Mg₂CdPbF₈ (I4/mmm) by PBE (remark: doubtful: it includes the strain energy of another functional's geometry) → energy of mixing from MgCdF4 and MgPbF4 in the P4/mmm structure 11.35 meV/atom